Task: estimate the r2SCAN meta-GGA result for Pt$_5$GeAs (P4/mmm).
Answer: mean net atomic charge of Pt from Bader analysis -0.25 e, mean net atomic charge of Ge from Bader analysis 0.79 e and mean net atomic charge of As from Bader analysis 0.45 e

Q: What does r2SCAN meta-GGA give for Ca3Au2Al4 (C2/m)?
A: The mean net atomic charge of Ca from Bader analysis is 1.38 e, the mean net atomic charge of Au from Bader analysis is -2.66 e and the mean net atomic charge of Al from Bader analysis is 0.29 e.

Q: What does r2SCAN+U give for V$_2$Mn$_3$Co$_3$O$_{16}$ (P1)?
A: The mean net atomic charge of Co from Bader analysis is 1.58 e, the mean net atomic charge of Mn from Bader analysis is 1.99 e, the mean net atomic charge of V from Bader analysis is 2.37 e and the mean net atomic charge of O from Bader analysis is -0.97 e.

Task: estimate the r2SCAN meta-GGA result for Zn$_7$Ca$_2$ (R$\bar{3}$m).
Answer: mean net atomic charge of Ca from Bader analysis 1.34 e and mean net atomic charge of Zn from Bader analysis -0.38 e

Task: estimate the r2SCAN+rVV10 result for Rb2TcI4Br2 (I4/mmm).
Answer: mean net atomic charge of Rb from Bader analysis 0.85 e, mean net atomic charge of Tc from Bader analysis 1.17 e, mean net atomic charge of I from Bader analysis -0.45 e and mean net atomic charge of Br from Bader analysis -0.54 e

Q: What does r2SCAN+U give for MnMg$_3$O$_4$ (Pm$\bar{3}$m)?
A: The mean net atomic charge of Mg from Bader analysis is 1.75 e, the mean net atomic charge of Mn from Bader analysis is 1.46 e and the mean net atomic charge of O from Bader analysis is -1.68 e.

Q: What does r2SCAN+U give for CeBrCl$_2$ (P2$_1$/m)?
A: The mean net atomic charge of Ce from Bader analysis is 2.09 e, the mean net atomic charge of Br from Bader analysis is -0.66 e and the mean net atomic charge of Cl from Bader analysis is -0.72 e.

Task: estimate the r2SCAN+rVV10 result for NH$_4$Sb(PO$_4$)F·H$_2$O (P$\bar{1}$).
Answer: mean net atomic charge of N from Bader analysis -1.20 e, mean net atomic charge of H from Bader analysis 0.55 e, mean net atomic charge of Sb from Bader analysis 2.10 e, mean net atomic charge of P from Bader analysis 3.87 e, mean net atomic charge of O from Bader analysis -1.47 e and mean net atomic charge of F from Bader analysis -0.75 e